Calculated properties

## lead mercury selenide PbHgSe$_2$ in P4/mmm, no. 123
LDA results
electronic density of states near the Fermi level (within about 0.2 eV): 0.315 states/eV per atom
average v$_F$: 5.771 10⁵ m/s

## SnBr2 in Pnma, +1.5% uniaxial strain along [001]
r²SCAN+rVV10 results
m$_e$*: 0.61 mₑ